DFT results

formula & space group & case & method & remark & result \\
\hline
initially clean hexagonal La$_{2}$O$_{3}$(0001) slab in which 5.8 O nm⁻² have each been replaced by 2 Cl & - & reaction O(surface) + Cl2(g) → 2 Cl(surface) + 1/2 O2(g), 1.20 nm² cell & HSE06//r2SCAN+rVV10 & not checked against measurements; a rebuilt layer, which a real surface needn't reach & mean reaction energy (from zero up to this coverage) -2.24 eV \\
reaction Pt(CH3)2(CO)2* → Pt(CH3)2(CO)* + CO* on Si-terminated PtSi(011) (axes b < a < c) precovered with 5.7 I per nm² & - & 1.58 nm² cell & optB88-vdW//rev-vdW-DF2 & the same calculation in rev-vdW-DF2 missed its lab check on clean surfaces' barriers; the surface itself rearranges; the barrier may be too high, as the path starts above the reactants' lowest state; no saddle was found on the path & energy of the proposed path's top above the adsorbed reactant 0.94 eV \\
amorphous indium zinc oxide with an atomic In:Zn ratio of 1:5 & - & Zn atom (with a share of the trapped electrons; neighbours O at 1.98, 2.05 and 2.12 Å; nearest metal Zn at 2.37 Å; 2.39 Å from the defect) at interstitial H (charge -1; as a hydroxyl; nearest metals Zn at 2.4 Å, Zn at 2.5 Å, Zn at 2.7 Å, Zn at 2.8 Å and Zn at 2.8 Å) & HSE06 on r2SCAN geometries & such values missed their lab check; a learned potential made the glass; it may ionize in a larger cell; metals trap two of the electrons, and in HSE06 such forms are almost never as stable as charge +1 & quadrupole coupling C_Q of ⁶⁷Zn 24.7 MHz; field-gradient asymmetry η 0.41 \\
F_O in amorphous In-Ga oxide (In:Ga = 1:2) & - & at an O site originally bonded to Ga at 1.83 Å, In at 2.06 Å, In at 2.15 Å, Fermi level at the conduction band minimum, against ½F2 and ½O2 & HISS & a learned potential made the glass; not checked against measurements; one site in one model; it settled at another place or with other bonds; includes a lasting rearrangement of the glass & formation energy (charge +1) 0.21 eV \\
Ru(0001) surface with a 1/4 ML p(2×2) oxygen adlayer in hcp hollow sites & - & C atom (in C7H9; bonded to H and 2 C, and to Ru of the surface; C-C 1.46 Å, C-surface Ru 2.15 Å) of the adsorbed product of the step Ru(EtCp)2 → Ru(EtCp)* + EtCp*, coverage 0.99 per nm² & RPBE ΔSCF on r2SCAN+rVV10 geometries & not checked against measurements; the product may have lower forms & core-level C 1s binding-energy shift (relative to C bonded to H, 2 C and Ru in gaseous Ru(EtCp)2, the lower in binding energy of 2 such, after adding the adsorbate-free surface's work function) -0.96 eV \\
initially bare Si0.5Ge0.5(100), with buckled dimers (p(2×2)), after adsorbing 9.8 H per nm² & - & removal of one surface atom as SiH2(g), 1.23 nm² cell & rev-vdW-DF2//r2SCAN+rVV10 & not checked against measurements; a rebuilt layer, which a real surface needn't reach; an upper bound; one random arrangement of the alloy & removal energy (at the easiest site found, with any ligands taken from the surface) 3.82 eV \\
aqueous protolytic equilibrium [Bi(C$_{2}$HO$_{4}$)(H$_{2}$O)$_{6}$]²⁺ ⇄ [Bi(C$_{2}$O$_{4}$)(H$_{2}$O)$_{6}$]⁺ + H⁺ & - & ligand, in any protonation state: oxalate & LC-ωPBE-D3(BJ)/SMD//B3LYP-D4 with no outer waters and a literature proton hydration energy & the same calculation in ωB97M-V/SMD missed its lab check; the method's mean absolute error on like measurements is 4.1 log units & pKa at 25 °C -3.6 \\
Mo diffusion along the coincidence interface of Ru(0001) with Si-terminated 3C-SiC(111) & - & matched at 4:3 surface cells, rotated by 30°, SiC strained by 1.4% and 1.4% & DFT-r2SCAN & this method missed its lab check; an idealized interface & activation energy including any defect formation (along [2-1-10]) 4.45 eV; activation energy including any defect formation (along [01-10]) 4.45 eV; activation energy in the easiest direction minus the bulk's -0.81 eV; activation energy in the easiest direction minus the bulk's, plus the segregation energy -1.24 eV \\
bare W(110) & - & C atom (in C2H4; bonded to 2 H and C, and to 3 W of the surface) of the adsorbed product of the step Et* → CH2=CH2* + H* (earlier: Et is adsorbed alone), coverage 0.88 per nm² & r2SCAN ΔSCF on r2SCAN+rVV10 geometries & its lab check passed, but had no case like this; the product may have lower forms & core-level C 1s binding energy (from the Fermi level, calibrated to one measured line) 284.58 eV \\
intralayer Se interstitial in freestanding monolayer 2H-WSe$_{2}$ under 4% biaxial tensile strain & - & - & rev-vdW-DF2 & the same atoms are lower as another defect; such values missed their lab check & transition level above valence band (+1/0) 0.32 eV; transition level below conduction band (+1/0) 0.77 eV \\
hydroxylated wurtzite ZnO(10$\bar{1}$0) slab with surface densities of 3.0 terminal OH, 3.0 bridging OH and 3.0 H$_{2}$O per nm² & - & Si atom (in C4H12NSi; bonded to 2 H and N, and to O of the surface) of the adsorbed product of the step O-H* + SiH2(NEt2)2 → O-SiH2(NEt2)* + HNEt2, coverage 0.75 per nm² & PBEsol ΔSCF on r2SCAN+rVV10 geometries & its lab check passed, but had no case like this; the product may have lower forms & core-level Si 2p3/2 binding energy (from the vacuum level of the adsorbate-free surface, calibrated to one measured line) 105.31 eV \\
cubic tantalum monocarbide & Fm$\bar{3}$m, #225 & in tension along [110], other stresses relaxed & DFT-r2SCAN & past the first instability in r2SCAN & strain energy (at 10% tensile strain) 148.9 meV/atom; strain energy (at 12.5% tensile strain) 219.5 meV/atom; strain energy (at 15% tensile strain) 298.2 meV/atom; strain energy (at 17.5% tensile strain) 382.1 meV/atom; strain energy (at 20% tensile strain) 468.7 meV/atom; strain energy (at 22.5% tensile strain) 556.6 meV/atom \\
Ba/Ta co-substituted Pca2₁ HfO$_{2}$ (Ba on 6.25% of cation sites, Ta on 12.5% of cation sites) & - & stress-free, one quasi-random Hf26Ta4Ba2O64 cell, single domain, axis 1 the long one and 3 along the polarization as counted from fluorite & DFT-PBEsol & not checked against measurements & piezoelectric constant d33 -1.8 pm/V; piezoelectric constant d31 -4.7 pm/V; piezoelectric constant d32 -3.4 pm/V; piezoelectric constant d15 -4.2 pm/V; piezoelectric constant d24 6.4 pm/V; piezoelectric constant d33,f of a clamped film (along c) -4.36 pm/V \\
m-zirconium dioxide & - & rhodium-for-zirconium substitution, charge 0, spin 1/2, about C1 symmetry, nucleus: O with 1 Rh at 2.07 Å and 3 Zr at 2.17 to 2.29 Å, 2.07 Å from the atom with the most spin & PBEsol on HSE06 geometries & - & isotropic ¹⁷O hyperfine coupling a 0.42 MHz; axial ¹⁷O hyperfine coupling b (A∥ = a + 2b) -3.45 MHz; quadrupole coupling eQVzz/h of ¹⁷O -4.18 MHz; net spin on the atom (in its Voronoi cell) 0.018 electrons \\
amorphous oxide with a metal composition of In:Ga:Zn = 2:1:3 & - & O atom (bonded to 1 In and 3 Zn; 3.41 Å from the defect) at an O vacancy (charge +2; the missing O was bonded to 2 In and 1 Zn; nearest metals Zn at 2.1 Å, In at 2.4 Å, In at 2.8 Å, Zn at 3.1 Å and Zn at 3.1 Å) & HSE06 on r2SCAN geometries & such values missed their lab check; a learned potential made the glass; includes a lasting rearrangement of the glass & quadrupole coupling C_Q of ¹⁷O 3.79 MHz \\
hydroxylated monoclinic HfO$_{2}$(001) surface (7.6 bridging OH/nm²) & - & surface O atom (bonded to H and 2 Hf, and to Sn of the adsorbate; 0.3 Å above the adsorbate-free surface's top heavy atom) beside reacted Sn(NMe2)4 (turned into C8H25N4Sn (with H from the slab, on Hf and O)), coverage 0.95 per nm² & r2SCAN+rVV10 & other products may be lower & bond length O-H 0.97 Å; shortest bond length O-Hf 2.20 Å; longest bond length O-Hf 2.44 Å; bond length O-Sn (to the adsorbate) 2.43 Å \\
zinc-blende indium(III) phosphide & F$\bar{4}$3m, #216 & pair made of a sulfur-for-phosphorus substitution and an indium-site vacancy, charge 0, spin 1, about Cs symmetry, nucleus: In with 4 P at 2.54 to 2.56 Å, 2.55 Å from the atom with the most spin, mean of 2 alike & DD-PBE0 on HSE06 geometries & the ground state is unsure; the isotropic part lacks core polarization & isotropic ¹¹⁵In hyperfine coupling a -49.3 MHz; axial ¹¹⁵In hyperfine coupling b (A∥ = a + 2b) -1.07 MHz \\
amorphous indium gallium oxide with an atomic In:Ga ratio of 1:1 & - & O atom (bonded to 3 Ga; 2.68 Å from the defect) at an O vacancy (charge 0; the missing O was bonded to 1 In and 2 Ga; nearest metals Ga at 1.4 Å, In at 1.9 Å, Ga at 2.2 Å, In at 3.6 Å and Ga at 3.7 Å) & DFT-r2SCAN & such values missed their lab check; a learned potential made the glass; the sign means little, as η is near 1 & quadrupole coupling C_Q of ¹⁷O -5.09 MHz; field-gradient asymmetry η 0.95 \\
splitting of surface-bound SiHBr into surface-bound SiBr and one hydrogen adatom on the molybdenum/silicon-terminated (110) face of tetragonal MoSi$_{2}$ & - & - & rev-vdW-DF2 & this method missed its lab check; only an estimate, as no saddle converged & activation barrier from the adsorbed reactant 0.37 eV \\
substitutional Zn on the Ti site in amorphous Ti$_{42}$Si$_{8}$N$_{50}$ & - & mean over sites & RPBE on r2SCAN geometries & not checked against measurements; a learned potential made the glass; other atoms move most in some hops; sites were chosen for an easy hop of the host's atom & activation energy of the vacancy hop relative to Ti's own (barrier difference less binding) -0.89 eV \\
CF$_{2}$ adsorbed on GaN(10$\bar{1}$0) whose surface Ga and N atoms each bind a single F and a single H, respectively & - & coverage 1.01 per nm², intact & r2SCAN+rVV10 in VASP & not checked against measurements; at best metastable, as a reacted form is lower in r2SCAN+rVV10; a bond of the surface opens & adsorption energy (negative if bound) -1.15 eV \\
bulk GaP (F-43m) in which Te substitutes for 6.25% of the P (N_Te = 1.5×10²¹ cm⁻³) & - & periodic array of neutral dopants, at the undoped r2SCAN lattice, no spin-orbit coupling & TASK on r2SCAN geometries & not checked against measurements & band velocity relative to the undoped band's (corrected for the array's band folding, at the Fermi surface) 1.02; spectral weight kept by the unfolded band (at the Fermi surface) 93 %; share of the band on Te (at the Fermi surface) 3.2 %; share of the band on the replaced atom before doping (at the Fermi surface) 2.5 % \\
the aqueous cleavage of the Ge-Ge bond of Ge(OGeH3)(GeH3)2-GeH3 (a cluster model of germanium under its native oxide) by OH⁻ & - & 3 further explicit waters, etchant at 1 mol/L, direct path with no adduct & PBE0-D3(BJ)/SMD//B3LYP-D4 & this method missed its lab check; ωB97M-V's barriers for Ge and SiGe are far above those from measured etch rates & Gibbs energy barrier at 25 °C (largest rise from the reactants or any minimum reached first) 86.4 kJ/mol; log10 of the Eyring rate per bond in s⁻¹ (25 °C, 1 mol/L of etchant) -2.3 \\
bare amorphous Al2O3 & - & surface Al atom (bonded to 4 O, and to Cl of the adsorbate; 1.0 Å below the adsorbate-free surface's top heavy atom) beside intact adsorbed BCl3, coverage 0.90 per nm² & HSE06 ΔSCF on r2SCAN+rVV10 geometries & its lab check passed, but had no case like this; one small patch, and a learned potential made the glass; at best metastable, as a reacted form is lower; a bond of the surface opens & core-level Al 2p3/2 binding-energy shift (relative to the substrate's own line) 0.95 eV \\